LDA run on InGaTe (P3m1) finished: enthalpy of formation = -0.16 eV atom⁻¹
optB86b-vdW run on MoMnIrNi (Pmmm) (remark: doubtful: it includes the strain energy of another functional's geometry) finished: enthalpy of formation = -0.15 eV atom⁻¹
optB88-vdW run on NaCu2 (Fd-3m) finished: enthalpy of formation = 0.05 eV atom⁻¹
HSE06 run on TaV2Ru (F-43m) (remark: doubtful: it includes the strain energy of another functional's geometry) finished: enthalpy of formation = -0.34 eV atom⁻¹
r2SCAN run on ordered Mg0.4Zn0.4Cd0.2O (Cm) finished: enthalpy of formation = -2.01 eV atom⁻¹
HSE06 run on ordered AgGe0.5Si0.5S2 (Fmm2) finished: enthalpy of formation = -0.37 eV atom⁻¹
BLYP run on TaRu3RhAl3 (Amm2) finished: enthalpy of formation = -0.78 eV atom⁻¹
PET-MAD-S 1.6 (machine-learned potential) run on ordered In0.75Ga0.25Sb0.25P0.25As0.5 (Cm) finished: enthalpy of formation = -0.30 eV atom⁻¹
SG4 run on Y3Sc2AlN6 (Cmmm) finished: enthalpy of formation = -1.55 eV atom⁻¹
PBEsol run on ordered Sn0.5Ge0.25Si0.25 (P-4m2) finished: enthalpy of formation = 0.09 eV atom⁻¹
PBEsol run on Cs2PoBr6 (Fm-3m) finished: enthalpy of formation = -1.31 eV atom⁻¹
WC run on HfAlC2 (P4/mmm) finished: enthalpy of formation = -0.13 eV atom⁻¹
SCAN+rVV10 run on YZr2N3 (P-3m1) finished: enthalpy of formation = -2.08 eV atom⁻¹
OFR2 run on Hf2Zr2CN3 (Pmm2) (remark: doubtful: it includes the strain energy of another functional's geometry) finished: enthalpy of formation = -1.80 eV atom⁻¹
vdW-DF-cx run on La6InSn3 (Pmm2) finished: enthalpy of formation = -0.61 eV atom⁻¹
LDA run on Heusler Rh2CuSn (Fm-3m) finished: enthalpy of formation = -0.35 eV atom⁻¹